PBEsol on rescaled r2SCAN geometries gives cleavage along the (110) plane of cubic RuSi [Pm-3m] (interlayer spacing 2.06 Å at the cut, mixed Ru/Si termination on both faces) (remark: not checked against measurements) a relaxed work of separation (both faces together, in the 1×1 cell) of 3.81 J/m², a rigid work of separation (both faces together, unrelaxed) of 4.13 J/m² and a peak traction (in rigid separation, estimated at r2SCAN's peak opening) of 32.3 GPa.

DFT (r2SCAN) gives a Zn atom (neighbours O at 1.95, 1.99 and 2.00 Å; H at 1.64 and 1.85 Å; nearest metal Zn at 2.80 Å; 1.64 Å from the defect) at an O vacancy holding two H (charge +1; as two H on metals; the missing O was bonded to 1 In and 3 Zn; nearest metals Zn at 1.7 Å, In at 1.9 Å, Zn at 2.2 Å, Zn at 2.7 Å and In at 3.2 Å) in amorphous indium-zinc oxide (1:2 In:Zn) (remark: a learned potential made the glass; this form is never the stable one in HSE06) a net s spin on the atom (in its PAW sphere) of -0.011 electrons, a net p spin on the atom (in its PAW sphere) of -0.003 electrons and a net d spin on the atom (in its PAW sphere) of 0.089 electrons.

transition-state theory on PBE0-D3(BJ) predicts that the gas-phase reaction Ba(OtBu)2 → Ba(OH)(OtBu) + Me2C=CH2 (remark: not checked against measurements) has a log10 of the high-pressure rate constant in s⁻¹ (200 °C) of -15.1, a log10 of the high-pressure rate constant in s⁻¹ (300 °C) of -10.2 and a log10 of the high-pressure rate constant in s⁻¹ (400 °C) of -6.7.

r2SCAN+rVV10 predicts that one H2O molecule in organosilicate glass (SiCOH) with two methyl groups to three Si (modelled as Si27C18O45H54) (at one cell's bottleneck, centred 2 Å from the nearest atom of the undisturbed glass, closest contact H to H 2.08 Å, at the transition state) (remark: the glass is a bond-switching model; a lower path may be missing) has a harmonic wavenumber of the guest with the glass held still (7th highest mode) of 140 cm-1 and a harmonic wavenumber of the guest with the glass held still (8th highest mode) of 110 cm-1.